DFT results

## KMnCl3 (P4/mbm)
PBEsol+DMFT at 600 K results
magnetic-ion share of the DMFT DOS at the gap edge where that share is smaller (0 if gapless or if a wide band sets the gap): 0.0 %
DMFT lasting moment m averaged over the Mn sites: 4.9 Bohr magnetons

## LiO₄Rh₂ (Fd-3m), double counting: following, kelvin: 600
PBEsol+DMFT at 600 K results
magnetic-ion share of the DMFT DOS at the gap edge where that share is smaller (0 if gapless or if a wide band sets the gap): 0.0 %

## manganite (manganese(III) oxyhydroxide)
PBEsol+DMFT at 600 K results
magnetic-ion share of the DMFT DOS at the gap edge where that share is smaller (0 if gapless or if a wide band sets the gap): 67 %
DMFT lasting moment m averaged over the Mn sites: 3.9 Bohr magnetons

## layered LiFeO2 (R-3m), double counting: following, kelvin: 600
PBEsol+DMFT at 600 K results
magnetic-ion share of the DMFT DOS at the gap edge where that share is smaller (0 if gapless or if a wide band sets the gap): 42 %

## FeO (ferrous oxide) (P4₂/mmc), double counting: following, kelvin: 600
PBEsol+DMFT at 600 K results
magnetic-ion share of the DMFT DOS at the gap edge where that share is smaller (0 if gapless or if a wide band sets the gap): 89 %

## AlCr₃Li₄O₈ (P2/m)
PBEsol+DMFT at 600 K results
magnetic-ion share of the DMFT DOS at the gap edge where that share is smaller (0 if gapless or if a wide band sets the gap): 79 %
DMFT lasting moment m averaged over the Cr sites: 2.9 Bohr magnetons

## CoMnSiO4 (Cc), double counting: following, kelvin: 600
PBEsol+DMFT at 600 K results
magnetic-ion share of the DMFT DOS at the gap edge where that share is smaller (0 if gapless or if a wide band sets the gap): 0.0 %

## As₇Fe₃Na₂Ni₉ (P-6), double counting: fixed, kelvin: 600
PBEsol+DMFT at 600 K with a fixed double counting results
magnetic-ion share of the DMFT DOS at the gap edge where that share is smaller (0 if gapless or if a wide band sets the gap): 0.0 %

## AgAuMn (Pnma), double counting: fixed, kelvin: 600
PBEsol+DMFT at 600 K with a fixed double counting results
magnetic-ion share of the DMFT DOS at the gap edge where that share is smaller (0 if gapless or if a wide band sets the gap): 0.0 %
DMFT lasting moment m averaged over the Mn sites: 3.9 Bohr magnetons

## LiMnNiSi (F-43m), double counting: fixed, kelvin: 1200
PBEsol+DMFT at 1200 K with a fixed double counting results
magnetic-ion share of the DMFT DOS at the gap edge where that share is smaller (0 if gapless or if a wide band sets the gap): 0.0 %

## CaCr2O4 (Fd-3m), double counting: following, kelvin: 600
PBEsol+DMFT at 600 K results
magnetic-ion share of the DMFT DOS at the gap edge where that share is smaller (0 if gapless or if a wide band sets the gap): 83 %
DMFT lasting moment m averaged over the Cr sites: 2.9 Bohr magnetons

## MnCl2 (I-42d), double counting: following, kelvin: 600
PBEsol+DMFT at 600 K results
magnetic-ion share of the DMFT DOS at the gap edge where that share is smaller (0 if gapless or if a wide band sets the gap): 0.0 %
DMFT lasting moment m averaged over the Mn sites: 4.9 Bohr magnetons